Computed values

## Ag3AlB8 [P6/mmm]
r2SCAN results
D_calc: 6.012 g/cm^3
avg. NN distance r_NN: 2.025 Å
cell parameter a: 3.018 Å
c: 15.31 Å
Ag-site bond length averaged over the 12 nearest neighbours: 2.683 Å

## HgTe [F-43m], -4.5% biaxial strain in the (001) plane
r2SCAN results
D_calc: 7.932 g/cm^3
avg. NN distance r_NN: 2.822 Å
distance from tellurium to the closest atom in its first coordination shell: 2.822 Å
maximum first-shell Te–neighbour separation r_max: 2.822 Å
strain along the (001) plane normal: 6.095 %
experiment: unstrained HgTe (F-43m): density = 8.081 g/cm³ (single crystal, 290 K)